PoGa2Te4 in I4/m / r2SCAN+D3(BJ) / theoretical bandgap energy 1.31 eV